At the r²SCAN+rVV10 level, YTeS (space group Immm) shows an optical reflectivity R at 450 nm of 25 %, an optical reflectivity R at 550 nm of 39 %, an optical reflectivity R at 633 nm of 43 % and an optical reflectivity R at 650 nm of 43 %. At the r2SCAN meta-GGA level, Co3P2 (space group P-4m2) shows an optical reflectivity R at 450 nm of 49 %, an optical reflectivity R at 550 nm of 55 %, an optical reflectivity R at 633 nm of 55 % and an optical reflectivity R at 650 nm of 55 %. At the r2SCAN meta-GGA level, Sr3Zn4Al4 (space group I-43m) shows an optical reflectivity R at 450 nm of 55 %, an optical reflectivity R at 550 nm of 60 %, an optical reflectivity R at 633 nm of 61 % and an optical reflectivity R at 650 nm of 61 %. At the r2SCAN meta-GGA level, Au3Zn4 (space group Immm) shows an optical reflectivity R at 450 nm of 67 %, an optical reflectivity R at 550 nm of 72 %, an optical reflectivity R at 633 nm of 80 % and an optical reflectivity R at 650 nm of 82 %. According to r2SCAN meta-GGA, YRu2Zn2B (space group P4/mmm) has an optical reflectivity R at 450 nm of 45 %, an optical reflectivity R at 550 nm of 48 %, an optical reflectivity R at 633 nm of 45 % and an optical reflectivity R at 650 nm of 43 %. At the r2SCAN meta-GGA level, Y3RhPt2ZnSn2 (space group Amm2) shows an optical reflectivity R at 450 nm of 48 %, an optical reflectivity R at 550 nm of 47 %, an optical reflectivity R at 633 nm of 46 % and an optical reflectivity R at 650 nm of 45 %. At the r2SCAN meta-GGA level, NdRh2P2 (space group P4/nmm) shows an optical reflectivity R at 450 nm of 42 %, an optical reflectivity R at 550 nm of 46 %, an optical reflectivity R at 633 nm of 49 % and an optical reflectivity R at 650 nm of 49 %. At the r2SCAN meta-GGA level, CaLaPtGe2 (space group C2/m) shows an optical reflectivity R at 450 nm of 42 %, an optical reflectivity R at 550 nm of 42 %, an optical reflectivity R at 633 nm of 43 % and an optical reflectivity R at 650 nm of 44 %. At the r2SCAN meta-GGA level, Sr2MgReO6 (space group C2/m) shows an optical reflectivity R at 450 nm of 18 %, an optical reflectivity R at 550 nm of 14 %, an optical reflectivity R at 633 nm of 12 % and an optical reflectivity R at 650 nm of 11 %. According to r2SCAN meta-GGA, Sc5S6 (space group C2/m) has an optical reflectivity R at 450 nm of 15 %, an optical reflectivity R at 550 nm of 6 %, an optical reflectivity R at 633 nm of 19 % and an optical reflectivity R at 650 nm of 27 %. At the r2SCAN meta-GGA level, Mg3Au5 (space group P4/mmm) shows an optical reflectivity R at 450 nm of 65 %, an optical reflectivity R at 550 nm of 80 %, an optical reflectivity R at 633 nm of 84 % and an optical reflectivity R at 650 nm of 84 %. At the r2SCAN meta-GGA level, U2Ru2Sn (space group P4/mbm) shows an optical reflectivity R at 450 nm of 58 %, an optical reflectivity R at 550 nm of 60 %, an optical reflectivity R at 633 nm of 60 % and an optical reflectivity R at 650 nm of 60 %. According to r2SCAN meta-GGA, Ir2Al5 (space group P63/mmc) has an optical reflectivity R at 450 nm of 41 %, an optical reflectivity R at 550 nm of 48 %, an optical reflectivity R at 633 nm of 48 % and an optical reflectivity R at 650 nm of 47 %. At the r2SCAN meta-GGA level, Sc2MnNi9 (space group P4/mmm) shows an optical reflectivity R at 450 nm of 58 %, an optical reflectivity R at 550 nm of 60 %, an optical reflectivity R at 633 nm of 59 % and an optical reflectivity R at 650 nm of 59 %. According to r²SCAN+rVV10, Ba2PtAs2 (space group C2/m) has an optical reflectivity R at 450 nm of 37 %, an optical reflectivity R at 550 nm of 37 %, an optical reflectivity R at 633 nm of 37 % and an optical reflectivity R at 650 nm of 38 %. At the r2SCAN meta-GGA level, Ca2Mg2Cu3 (space group C2/m) shows an optical reflectivity R at 450 nm of 58 %, an optical reflectivity R at 550 nm of 73 %, an optical reflectivity R at 633 nm of 77 % and an optical reflectivity R at 650 nm of 77 %. According to r2SCAN meta-GGA, La2RuRhB2N2 (space group P-4m2) has an optical reflectivity R at 450 nm of 37 %, an optical reflectivity R at 550 nm of 43 %, an optical reflectivity R at 633 nm of 47 % and an optical reflectivity R at 650 nm of 47 %. At the r2SCAN meta-GGA level, BaInSi (space group P63/mmc) shows an optical reflectivity R at 450 nm of 43 %, an optical reflectivity R at 550 nm of 42 %, an optical reflectivity R at 633 nm of 43 % and an optical reflectivity R at 650 nm of 42 %. At the r2SCAN meta-GGA level, Cu2AuAl (space group I4/mmm) shows an optical reflectivity R at 450 nm of 56 %, an optical reflectivity R at 550 nm of 58 %, an optical reflectivity R at 633 nm of 72 % and an optical reflectivity R at 650 nm of 73 %. According to r²SCAN+rVV10, BaSbAs (space group Amm2) has an optical reflectivity R at 450 nm of 38 %, an optical reflectivity R at 550 nm of 46 %, an optical reflectivity R at 633 nm of 50 % and an optical reflectivity R at 650 nm of 51 %. According to r2SCAN meta-GGA, Zr6ON (space group R32) has an optical reflectivity R at 450 nm of 51 %, an optical reflectivity R at 550 nm of 52 %, an optical reflectivity R at 633 nm of 53 % and an optical reflectivity R at 650 nm of 53 %. According to r2SCAN meta-GGA, Ca2Yb(BO3)2 (space group C2/m) has an optical reflectivity R at 450 nm of 10 %, an optical reflectivity R at 550 nm of 8 %, an optical reflectivity R at 633 nm of 7 % and an optical reflectivity R at 650 nm of 8 %. At the r2SCAN meta-GGA level, SrYbZn2O2S2 (space group P3m1) shows an optical reflectivity R at 450 nm of 15 %, an optical reflectivity R at 550 nm of 13 %, an optical reflectivity R at 633 nm of 17 % and an optical reflectivity R at 650 nm of 17 %. At the r2SCAN meta-GGA level, MgAg2Al (space group P4/mmm) shows an optical reflectivity R at 450 nm of 77 %, an optical reflectivity R at 550 nm of 68 %, an optical reflectivity R at 633 nm of 66 % and an optical reflectivity R at 650 nm of 65 %.